[LDA] GaO (Imm2), ε_[010] = -0.5%, uniaxial: mean atomic volume = 14.9 Å^3/atom
[r2SCAN] CdMgSe2 (Pmc21): mean atomic volume = 27.5 Å^3/atom
[PBEsol] Ca4PSbO (I4mm): CBM effective mass = 0.24 m₀
[PET-MAD-S 1.6 (machine-learned potential)] Sc2GaP (R-3m): elastic stiffness constant C44 = 51.26 GPa, Poisson's ratio (Hill) = 0.261, aggregate compressional wave velocity V_P = 5.531 km/s, polycrystalline transverse sound velocity = 3.146 km/s, Debye temperature from elastic constants = 381.1 K
[r2SCAN] BaBS3 (P1): ε_s = 9.2
[MVS] RbTaOBr4 (C2) (remark: doubtful): hole conductivity effective mass (directional harmonic mean) = 1.696 m₀
[WC] TiAuIn (F-43m), ε_biax = +2% in the (001) plane: mean atomic volume = 20.9 Å^3/atom
[r2SCAN] RbCsAuBi (Ama2) (remark: doubtful): ⟨ε_∞⟩ = 7.205, static refractive index n(0) averaged over directions = 2.684
[SOGGA] Ti2V3C4 (C2/m): ΔE_f = -0.72 eV atom⁻¹
[PBEsol+D3(BJ)] Ba2CdB2O6 (C2/m): ΔE_f = -2.61 eV atom⁻¹
[r2SCAN] FeCo2Ga (Fm-3m), +2.4% biaxial strain in the (001) plane, other dimensions held: mean distance to the closest neighbouring atom = 2.495 Å, shortest Co–neighbor distance in the first coordination shell = 2.495 Å, largest Co–ligand distance in the first coordination shell = 2.495 Å
[HSE06] Ag2GeSSe2 (Cmc21): calculated bandgap = 1.12 eV